DFT results

| Formula | System | Method | Distance between the Ir-Ir neighbours that the load stretches most (at the highest stress) [Å] | Radius of the largest void, to the nearest nucleus (at the highest stress) [Å] | Largest lateral slip between neighbouring atoms (at the highest stress) [Å] |
|---|---|---|---|---|---|
| fcc-Ir Σ5 (310)/[001] STGB | pulled perpendicular to the grain boundary at 0 K, cross-sectional lattice fixed, 44 sites, minimum width 3.9 Å, boundaries spaced 14 Å, plane waves to 450 eV, strain counted from the clean bicrystal | r²SCAN | 2.77 | 2.3 | 0.1 |